## β-Si3N4(0001) with 6.0 NH2 and 6.0 NH per nm², reaction N-H* + HfCp(NMe2)3 → N-Hf(C5H5)(NMe2)2* + HNMe2 (first ligand exchange), 1.50 nm² cell
RPBE//r2SCAN+rVV10 results
remark: r2SCAN+rVV10 missed its lab check on barriers; includes a rearrangement after desorption
overall barrier (largest rise from any state to a later one, desorption included): 2.59 eV